{"formula": "gaseous ZrF4(OMe2)", "case": "name: (dimethyl ether)tetrafluorozirconium", "xc": "binary-encounter-Bethe (BEB) theory on G0W0 levels//ωB97X-D3(BJ)", "remark": "not checked against measurements", "total electron-impact ionization cross section at 200 eV [Å²]": 13.9, "total electron-impact ionization cross section at 500 eV [Å²]": 8.87, "total electron-impact ionization cross section at 1000 eV [Å²]": 5.57}
{"formula": "gaseous BHF2", "case": "name: difluoroborane", "xc": "binary-encounter-Bethe (BEB) theory on G0W0 levels//ωB97X-D3(BJ)", "remark": "not checked against measurements", "total electron-impact ionization cross section at 200 eV [Å²]": 3.75, "total electron-impact ionization cross section at 500 eV [Å²]": 2.47, "total electron-impact ionization cross section at 1000 eV [Å²]": 1.57}
{"formula": "gaseous CF3CHFCF3", "case": "name: 1,1,1,2,3,3,3-heptafluoropropane", "xc": "binary-encounter-Bethe (BEB) theory on G0W0 levels//ωB97X-D3(BJ)", "remark": "not checked against measurements", "total electron-impact ionization cross section at 200 eV [Å²]": 11.7, "total electron-impact ionization cross section at 500 eV [Å²]": 7.86, "total electron-impact ionization cross section at 1000 eV [Å²]": 5.04}
{"formula": "gaseous B(O)H", "case": "name: hydridooxoboron", "xc": "binary-encounter-Bethe (BEB) theory on G0W0 levels//ωB97X-D3(BJ)", "remark": "not checked against measurements", "total electron-impact ionization cross section at 200 eV [Å²]": 2.92, "total electron-impact ionization cross section at 500 eV [Å²]": 1.79, "total electron-impact ionization cross section at 1000 eV [Å²]": 1.11}
{"formula": "gaseous S2F10", "case": "name: disulfur decafluoride", "xc": "binary-encounter-Bethe (BEB) theory on G0W0 levels//ωB97X-D3(BJ)", "remark": "not checked against measurements", "total electron-impact ionization cross section at 200 eV [Å²]": 15.2, "total electron-impact ionization cross section at 500 eV [Å²]": 10.2, "total electron-impact ionization cross section at 1000 eV [Å²]": 6.56}
{"formula": "gaseous SiF3(OSiH3)", "case": "name: trifluoro(siloxy)silane", "xc": "binary-encounter-Bethe (BEB) theory on G0W0 levels//ωB97X-D3(BJ)", "remark": "not checked against measurements", "total electron-impact ionization cross section at 200 eV [Å²]": 9.16, "total electron-impact ionization cross section at 500 eV [Å²]": 5.79, "total electron-impact ionization cross section at 1000 eV [Å²]": 3.62}
{"formula": "gaseous GeF2Cl2", "case": "name: dichlorodifluorogermane", "xc": "binary-encounter-Bethe (BEB) theory on G0W0 levels//ωB97X-D3(BJ)", "remark": "not checked against measurements", "total electron-impact ionization cross section at 200 eV [Å²]": 8.87, "total electron-impact ionization cross section at 500 eV [Å²]": 5.40, "total electron-impact ionization cross section at 1000 eV [Å²]": 3.32}
{"formula": "gaseous OsO3F2", "case": "name: difluorotrioxoosmium", "xc": "binary-encounter-Bethe (BEB) theory on G0W0 levels//ωB97X-D3(BJ)", "remark": "not checked against measurements", "total electron-impact ionization cross section at 200 eV [Å²]": 9.69, "total electron-impact ionization cross section at 500 eV [Å²]": 6.32, "total electron-impact ionization cross section at 1000 eV [Å²]": 4.00}